Simulation summary

Crystal; Space group; System; Method; Metastable charge-state transition level (-/0) referenced to the VBM [eV]; Metastable charge-state transition level (-/0) under the CBM [eV]
beta-Si3N4; P63/m; Al on Si's site next to O on N's site; HSE06; 5.31; 0.46